First-principles data

transition-state theory on HSE06-D3(BJ)//r2SCAN+rVV10 predicts that the reaction Hf(NMe2)4 → Hf(NMe2)3* + NMe2* (Hf(NMe2)4 = tetrakis(dimethylamido)hafnium) at a full inhibitor layer of aniline (bound by aniline + OH* → C6H6N* + H2O; 4.6 per nm²) on hydroxylated monoclinic HfO2(-111), with 2.3 terminal OH and 2.3 bridging OH per nm² (1.31 nm² cell, gas at 10 Pa) (remark: not checked against measurements; from a constrained structure, not a true saddle; the inhibitors move aside, over an unknown barrier; with estimated vibrations) has a base-10 logarithm of the unimolecular rate constant from the adsorbed state in s⁻¹ at 250 °C of -113.2.